{"compound": "KLaTi2O6", "space_group": "I-42m", "system": "(100) surface, 8.2 Å film", "method": "GGA-PBE", "valence band maximum below the vacuum level [eV]": 6.06}
{"compound": "Sb2SeTe2", "space_group": "R3m, #160", "system": "2D form, 3 layers", "method": "r2SCAN+D3(BJ)", "remark": "doubtful", "valence band maximum below the vacuum level [eV]": 4.21}
{"compound": "CdPSe3", "space_group": "R-3, #148", "system": "2D form, 1 layer", "method": "PBE0@PBE", "valence band maximum below the vacuum level [eV]": 6.58}
{"compound": "AlPO4", "space_group": "I-4", "system": "(100) surface, 5.1 Å film", "method": "HSE06@PBE", "valence band maximum below the vacuum level [eV]": 9.77}
{"compound": "MgZnO2", "space_group": "Pmc21, #26", "system": "(010) face, 16.8 Å film", "method": "GGA-PBEsol", "valence band maximum below the vacuum level [eV]": 5.17}
{"compound": "Cd3SeTe2", "space_group": "P3m1", "system": "(11-20) surface, 9.2 Å film", "method": "PBE0@PBE", "valence band maximum below the vacuum level [eV]": 6.30}
{"compound": "WMoTe4", "system": "2D form", "method": "BLYP", "valence band maximum below the vacuum level [eV]": 4.59}
{"compound": "PbSnSSe", "space_group": "R3m, #160", "system": "(11-20) face, 6.3 Å film", "method": "DFT-LDA", "valence band maximum below the vacuum level [eV]": 4.43}
{"compound": "SrCaPBr", "space_group": "P4/mmm", "system": "(110) surface, 12.3 Å film", "method": "revPBE+D3", "valence band maximum below the vacuum level [eV]": 3.16}
{"compound": "alpha-Al2O3", "system": "(0001) face, 10.8 Å film", "method": "DFT-LDA", "valence band maximum below the vacuum level [eV]": 7.00}
{"compound": "W2S3Se", "space_group": "Pm", "system": "sheet, 2 layers", "method": "r2SCAN+D3(BJ)", "remark": "doubtful", "valence band maximum below the vacuum level [eV]": 5.38}
{"compound": "MnP2SnSe4S2", "system": "2D form", "method": "GGA-PBE", "valence band maximum below the vacuum level [eV]": 4.85}
{"compound": "anatase-type ZrO2", "space_group": "I41/amd", "system": "(001) surface, 10.8 Å film", "method": "GGA-PBEsol", "valence band maximum below the vacuum level [eV]": 5.99}
{"compound": "MgSiN2", "space_group": "P3m1, #156", "system": "(11-20) face, 9.3 Å film", "method": "LAK", "valence band maximum below the vacuum level [eV]": 4.95}
{"compound": "BPS4", "space_group": "I-4, #82", "system": "(100) face, 13.2 Å film", "method": "PW91", "valence band maximum below the vacuum level [eV]": 5.63}
{"compound": "Al2AsSb", "space_group": "P-4m2, #115", "system": "(100) face, 14.8 Å film", "method": "GGA-PBE", "valence band maximum below the vacuum level [eV]": 4.86}
{"compound": "tetragonal scheelite BiVO4", "space_group": "I41/a", "system": "(001) surface, 11.6 Å film", "method": "optB86b-vdW", "valence band maximum below the vacuum level [eV]": 7.37}
{"compound": "Y2Sc2InN5", "space_group": "I4/mmm, #139", "system": "(110) face, 9.5 Å film", "method": "GGA-PBE", "valence band maximum below the vacuum level [eV]": 3.49}
{"compound": "Bi2SSeTe", "space_group": "R3m, #160", "system": "2D form, 2 layers", "method": "PBE+D3", "remark": "doubtful", "valence band maximum below the vacuum level [eV]": 5.39}
{"compound": "Sb4S3Te3", "space_group": "Cm, #8", "system": "2D form, 1 layer", "method": "HSE06@PBE", "remark": "doubtful", "valence band maximum below the vacuum level [eV]": 5.88}
{"compound": "TiSiN2O", "space_group": "Cc, #9", "system": "(010) face, 8.7 Å film", "method": "HSE06 hybrid DFT", "valence band maximum below the vacuum level [eV]": 5.84}
{"compound": "Li3PS4", "space_group": "I-42m, #121", "system": "(100) face, 8.3 Å film", "method": "PW91", "valence band maximum below the vacuum level [eV]": 5.80}
{"compound": "SiO2", "system": "(001) film, about 9 Å thick, with Se for the outermost O", "method": "GGA-PBEsol", "valence band maximum below the vacuum level [eV]": 6.48}
{"compound": "SbPO4", "space_group": "P21/m", "system": "(010) surface, 10.9 Å film", "method": "PBE+D3", "valence band maximum below the vacuum level [eV]": 6.80}